When Cl2 I2 Tc1 (No. 71) is calculated with r²SCAN+rVV10, the energy of formation is -0.62 eV per atom.